formula & symmetry & system & functional & remark & result \\
\hline
a-Si:H (10% H, H₁₂Si₁₀₈ cell) & - & one H2 molecule, at one cell's bottleneck, in a ring of 13 Si atoms, centred 1.4 Å from the nearest atom of the undisturbed glass, closest contact H to H 1.62 Å, at the transition state & r2SCAN+rVV10 & a learned potential made the glass; for the intact gas, which may also react with the glass & net Bader charge on the molecule -0.05 e; bond distance within the molecule 0.744 Å; largest shift in position of a host atom 0.61 Å; strain energy of the glass network 0.35 eV \\
InGaZnO4 & P2/m & Li on Zn's site next to interstitial F, Ga and Zn ordered in rows, charge -1, spin 1/2, about C1 symmetry, nucleus: O with 2 Ga at 1.82 to 2.14 Å and 1 Zn at 2.12 Å, with the most spin & r2SCAN on HSE06 geometries & - & nuclear quadrupole coupling constant of ¹⁷O -9.15 MHz; Voronoi atomic spin population ρ 0.626 electrons \\
gas-phase abstraction MoH2(EtCp)2 + NH2 → MoH(EtCp)2 + NH3 & - & - & ωB97M-V//ωB97X-D3(BJ) & - & Eckart tunneling correction factor for the highest transition state at 100 °C 1; Eckart tunneling correction factor for the highest transition state at 200 °C 1; Eckart tunneling correction factor for the highest transition state at 300 °C 1; Eckart tunneling correction factor for the highest transition state at 400 °C 1 \\
clean C54-TiSi₂(001) slab & - & C atom (bonded to 3 F, and to Si of the surface) of intact adsorbed CF3, coverage = 0.64/nm2 & r2SCAN+rVV10 & the thin slab distorts; the surface is metastable, as it has a lower form & length of the shortest carbon–fluorine bond 1.33 Å; length of the longest carbon–fluorine bond 1.46 Å; C–Si bond length to the surface 1.98 Å; z coordinate relative to the highest non-hydrogen atom of the slab without adsorbate 2.0 Å \\
O interstitial near the interfaces of a HfO₂/SiO₂/Si(110) gate stack & - & 3.3 Å into the Si from interface 1, the upper (110) face of Si against SiO2, bonded to 2 Si at charge 0, Fermi level at the VBM of Si, against O2 molecules & r2SCAN & one site in one model; not checked against measurements & E_form(q = 0) -3.00 eV \\
polar orthorhombic Hf₀.₅Zr₀.₅O₂(111) thin film (space group Pca2_1) with rhodium (111) top and bottom electrodes shorted together & - & 6 cation planes thick, ordered alloy, fcc Rh strained to fit the film, abrupt single-domain model, polarization counted from cubic fluorite, with 1 O added for each outermost cation at its top interface, polarized away from the top interface, at the interface that the polarization points toward & r2SCAN+rVV10 & not checked against measurements & film–electrode spacing, measured from the outermost cations to the first electrode plane 2.78 Å; out-of-plane buckling of the electrode's atomic layer adjacent to the film 0.18 Å; QTAIM charge per unit area on the closer half of the electrode -0.80 e/nm²; average net Bader charge of the outermost O in the film -1.25 e; maximum O–cation rumpling at the film's termination (positive for O outward) 0.81 Å \\
solution-phase reaction H₃PO₄ + Sn(OH)₃(OSnF₂(OH)) → SnF₂(OH)(OP(O)(OH)₂) + Sn(OH)₄ (solvent: water) & - & un-ionized molecules at 1 M in pure water, without explicit solvation & ωB97M-V/C-PCM//B3LYP-D4 & checked against only a few measurements & reaction Gibbs energy ΔrG at 25 °C -4.0 kJ/mol \\
wurtzite AlN & - & K dopant on an Al site (K_Al), charge -1, spin 1/2, about Cs symmetry, nucleus: Al with 4 N at 1.87 to 1.90 Å, 4.48 Å from the atom with the most spin, mean of 2 alike & DD-PBE0 on HSE06 geometries & the isotropic part lacks core polarization & ²⁷Al isotropic hyperfine coupling constant 4.91 MHz; b(²⁷Al) = (A∥ − A_iso)/2 1.52 MHz \\
Cl diffusion along the coincidence interface of Rh(111) with N-terminated WC-type TaN(0001) & - & matched at 16:13 surface cells, rotated by 13.9°, TaN strained by 1.5% and 1.5% & PBEsol & the same calculation in r2SCAN missed its lab check; an idealized interface & segregation energy relative to the most stable site in bulk Rh (negative = favourable) -1.56 eV \\
GeTe & R3m, rhombohedral & polar rhombohedral, shear system (101̄1)[1̄21̄0], other five stress components relaxed & r2SCAN & - & interatomic distance of the most elongated Ge-Te neighbor pair at 0% applied shear strain 2.817 Å; interatomic distance of the most elongated Ge-Te neighbor pair at 1.4% applied shear strain 2.828 Å; interatomic distance of the most elongated Ge-Te neighbor pair at 2.4% applied shear strain 2.838 Å; interatomic distance of the most elongated Ge-Te neighbor pair at 3% applied shear strain 2.843 Å; interatomic distance of the most elongated Ge-Te neighbor pair at 3.5% applied shear strain 2.847 Å; interatomic distance of the most elongated Ge-Te neighbor pair at 4.4% applied shear strain 2.856 Å \\
zinc blende GaAs & F4̄3m, cubic & Te-B pair (Te_As–B_Ga), charge +1, C3v symmetry, atom: the defect's B, with 3 As and 1 Te as neighbours & r2SCAN & - & highest local vibrational mode (LVM) frequency with only this atom allowed to move 505 cm⁻¹; Einstein wavenumber along the intermediate principal axis (all other atoms fixed) 505 cm⁻¹; ν̃_E (softest axis, all other atoms fixed) 412 cm⁻¹ \\
non-crystalline In-Zn oxide of metal composition In:Zn = 1:1 & - & O atom (bonded to 2 In and 2 Zn; 2.62 Å from the defect) at an O vacancy with one H 3.4 Å away (charge -1; as H on metal; the missing O was bonded to 3 In and 1 Zn; the metals nearest to the vacant site are Zn at 1.6 Å, In at 1.9 Å, In at 1.9 Å, In at 2.8 Å and In at 3.4 Å) & LAK on r2SCAN geometries & such values missed their lab check; a learned potential made the glass; it may ionize in a larger cell; metals trap two of the electrons, and in HSE06 such forms are almost never as stable as charge +1 & ¹⁷O quadrupolar coupling constant C_Q 1.92 MHz \\